First-principles data

compound	system	method	remark	contribution of the gas-phase electronic energy to Δ‡G at T = 25 °C [kJ mol⁻¹]	implicit-solvent correction to the activation free energy at 25 °C [kJ mol⁻¹]	ΔZPVE term in ΔG‡ (25 °C) [kJ mol⁻¹]	finite-temperature enthalpy correction to the Gibbs free energy barrier (without ZPVE) at 25 °C [kJ mol⁻¹]	−TΔS contribution to ΔG‡ at 25 °C [kJ mol⁻¹]
aqueous W-O scission with NH3 as the etching species (WO2(OH)-OWO2OH cluster for WO3)	3 further explicit waters, etchant at 1 mol/L, a path on which the metal first binds the new group	ωB97M-V/SMD//B3LYP-D4	this method missed its lab check; the metal has fewer neighbors than in many solids, so may react far more easily than its film; the metal may hold too few waters; ωB97M-V's barriers on metals are below measured ones; forms with a further bridge, which can be much lower, were left out	48.8	18.4	-11.1	1.9	-4.3